Formula, Symmetry, Theory, Bulk modulus B0 [GPa]
Pd3Hg, Pm-3m, GGA-PBEsol, 175